* clean (110) surface of tungsten, full inhibitor layer of methanethiol (bound by MeSH → CH3S* + ½ H2), in-plane cell area 1.48 nm², areal density of 8.1 molecules/nm²: r2SCAN+rVV10 (remark: its electronic state is in doubt) mean surface-adsorbate S-W bond length 2.52 Å, mean Bader charge of the largest adsorbed fragment of a molecule -0.59 e, Δμ per cell vs. the uninhibited surface (positive for positive end outward) 1.88 e Å